At the RPBE on rescaled r2SCAN geometries level, an unsupported 1.75-nm-thick nanosheet with (112) faces, made of tetragonal NbP (space group I4$_1$md) (16 atomic layers thick, inequivalent surfaces, Nb termination on top, current in the [1$\bar{1}$0] direction at 300 K) (remark: not checked against measurements; functionals differ widely on its moments) shows a ballistic conductance per width (Fermi level shifted by -0.2 eV) of 3.56 G₀/nm, a ballistic conductance per width (Fermi level shifted by -0.1 eV) of 3.50 G₀/nm, a ballistic conductance per width (Fermi level shifted by +0.1 eV) of 3.78 G₀/nm and a ballistic conductance per width (Fermi level shifted by +0.2 eV) of 4.30 G₀/nm. At the DFT-r2SCAN level, an unsupported 1.83-nm-thick nanosheet with (100) faces, made of cubic Al$_2$Sc (space group Fd$\bar{3}$m) (19-layer slab, both surfaces Al-terminated, T = 300 K, transport along the lower-conductance in-plane <110> direction) (remark: not checked against measurements) shows a ballistic conductance per width (Fermi level shifted by -0.2 eV) of 9.52 G₀/nm, a ballistic conductance per width (Fermi level shifted by -0.1 eV) of 9.06 G₀/nm, a ballistic conductance per width (Fermi level shifted by +0.1 eV) of 7.82 G₀/nm and a ballistic conductance per width (Fermi level shifted by +0.2 eV) of 7.78 G₀/nm. At the DFT-PBEsol level, an unsupported 1.19-nm-thick nanosheet with (0001) faces, made of hexagonal Co (space group P6$_3$/mmc) (slab of 6 atomic layers, ordered N adlayer (9.6 atoms/nm²) on the top surface, 300 K, transport along [1$\bar{1}$00]) (remark: not checked against measurements) shows a ballistic conductance per width of 15.4 G₀/nm, a ballistic conductance per cross-sectional area of 1.01 ×10¹⁵ S/m², a ratio to the bulk's ballistic conductance per area of 0.925, a ratio to the bulk's conductivity (at the same constant relaxation time) of 0.675 and a share of the ballistic conductance in the majority spin channel of 44 %. At the DFT-r2SCAN level, an unsupported 0.84-nm-thick nanosheet with (10$\bar{1}$0) faces, made of hexagonal MoP (space group P$\bar{6}$m2) ([0001] transport at 300 K, asymmetrically terminated film of 6 atomic planes, P-terminated top side decorated with ordered O adatoms at an areal density of 9.7 nm⁻²) (remark: not checked against measurements) shows a ballistic conductance per width of 3.92 G₀/nm, a ballistic conductance per cross-sectional area of 0.361 ×10¹⁵ S/m², a ratio to the bulk's ballistic conductance per area of 0.492, a ratio to the bulk's conductivity (at the same constant relaxation time) of 0.215 and a ratio to the clean film's ballistic conductance (along the same crystal direction) of 0.483. According to DFT-r2SCAN, a free-standing 1.1 nm thick (100) film of CoSi (space group P213) (20 atomic layers, both faces Co/Si-terminated and cut 0.87 Å above the next Co/Si layer, with 5.2 N atoms/nm² adsorbed in an ordered layer on the top face, 300 K, current along the less conductive in-plane <100> axis) (remark: not checked against measurements; magnetic here, unlike the bulk, perhaps spuriously; functionals differ widely on its moments; the adsorbed layer is unstable against desorbing as molecules) has a ballistic conductance per width of 2.80 G₀/nm, a ballistic conductance per cross-sectional area of 0.198 ×10¹⁵ S/m², a ratio to the bulk's ballistic conductance per area of 3.01, a ratio to the bulk's conductivity (at the same constant relaxation time) of 3.12, a share of the ballistic conductance in the majority spin channel of 52 % and a ratio to the clean film's ballistic conductance (along the same crystal direction) of 1.20. According to PBEsol + non-self-consistent spin-orbit coupling on rescaled r2SCAN geometries, a free-standing 0.23 nm thick (100) film of HfN (space group Fm-3m) (1 atomic layer, 300 K, current along [011]) (remark: not checked against measurements; functionals differ widely on its moments) has a ballistic conductance per width of 4.20 G₀/nm, a ballistic conductance per cross-sectional area of 1.45 ×10¹⁵ S/m², a ratio to the bulk's ballistic conductance per area of 1.27 and a ratio to the bulk's conductivity (at the same constant relaxation time) of 0.668. At the PBEsol on rescaled r2SCAN geometries level, an unsupported 1.78-nm-thick nanosheet with (10$\bar{1}$0) faces, made of hexagonal Ti (space group P6$_3$/mmc) (14 atomic layers, both surfaces Ti-terminated and cleaved 0.85 Å above the next layer, T = 300 K, transport along [0001]) (remark: not checked against measurements; functionals differ widely on its moments) shows a ballistic conductance per width (Fermi level shifted by -0.2 eV) of 10.4 G₀/nm, a ballistic conductance per width (Fermi level shifted by -0.1 eV) of 10.9 G₀/nm, a ballistic conductance per width (Fermi level shifted by +0.1 eV) of 14.8 G₀/nm and a ballistic conductance per width (Fermi level shifted by +0.2 eV) of 18.0 G₀/nm. At the RPBE on rescaled r2SCAN geometries level, an unsupported 1.2-nm-thick nanosheet with (11$\bar{2}$0) faces, made of trigonal Ni$_2$Al$_3$ (space group P$\bar{3}$m1) (6 atomic layers thick, [1$\bar{1}$00] transport direction, T = 300 K) (remark: not checked against measurements) shows a ballistic conductance per width of 8.38 G₀/nm, a ballistic conductance per cross-sectional area of 0.532 ×10¹⁵ S/m², a ratio to the bulk's ballistic conductance per area of 0.911 and a ratio to the bulk's conductivity (at the same constant relaxation time) of 0.603. At the DFT-r2SCAN level, an unsupported 0.64-nm-thick nanosheet with (100) faces, made of tetragonal W$_2$N (space group I4$_1$/amd) (3 atomic layers thick, [001] transport direction, T = 300 K) (remark: not checked against measurements) shows a ballistic conductance per width (Fermi level shifted by -0.2 eV) of 4.02 G₀/nm, a ballistic conductance per width (Fermi level shifted by -0.1 eV) of 4.62 G₀/nm, a ballistic conductance per width (Fermi level shifted by +0.1 eV) of 3.53 G₀/nm and a ballistic conductance per width (Fermi level shifted by +0.2 eV) of 4.18 G₀/nm. At the PBEsol on rescaled r2SCAN geometries level, an unsupported 1.41-nm-thick nanosheet with (112) faces, made of tetragonal Al$_3$Hf (space group I4/mmm) (D0₂₂ structure, 6 atomic layers, 300 K, current along [1$\bar{1}$0]) (remark: not checked against measurements) shows a ballistic conductance per width of 6.32 G₀/nm, a ballistic conductance per cross-sectional area of 0.348 ×10¹⁵ S/m², a ratio to the bulk's ballistic conductance per area of 0.752 and a ratio to the bulk's conductivity (at the same constant relaxation time) of 0.351. At the PBEsol on rescaled r2SCAN geometries level, an unsupported 1.94-nm-thick nanosheet with (001) faces, made of tetragonal Al$_3$Zr (space group I4/mmm) (D0_23, 13-layer slab, both surfaces Al-terminated, cut 2.14 Å above the underlying Al/Zr layer, T = 300 K, transport along [010]) (remark: not checked against measurements) shows a ballistic conductance per width of 12.6 G₀/nm, a ballistic conductance per cross-sectional area of 0.504 ×10¹⁵ S/m², a ratio to the bulk's ballistic conductance per area of 1.14 and a ratio to the bulk's conductivity (at the same constant relaxation time) of 1.03. According to DFT-r2SCAN, an unsupported 0.78-nm-thick nanosheet with (110) faces, made of cubic TaN (space group Fm$\bar{3}$m) (5 atomic layers thick, [001] transport direction, T = 300 K) (remark: not checked against measurements; magnetic here, unlike the bulk, perhaps spuriously) has a ballistic conductance per width of 8.84 G₀/nm, a ballistic conductance per cross-sectional area of 0.881 ×10¹⁵ S/m², a ratio to the bulk's ballistic conductance per area of 0.593, a ratio to the bulk's conductivity (at the same constant relaxation time) of 0.318 and a share of the ballistic conductance in the majority spin channel of 48 %.